{"compound": "interfacial As dangling bond backed by three Ga, with H added, in HfO2/GaAs(110)", "system": "1.1 Å inside GaAs from its lower (110) interface with HfO2 (interface 2)", "method": "TASK", "remark": "one site in one model; shallow levels aren't counted; a lower structure may be missing; a nearby site is lower; a lower state of another sort isn't counted; includes a wider rearrangement of the stack; its depth differs with its charge", "stable charge state at the VBM of GaAs [e]": 0.00, "most stable defect charge when the Fermi energy is at the bottom of the GaAs conduction band [e]": -2}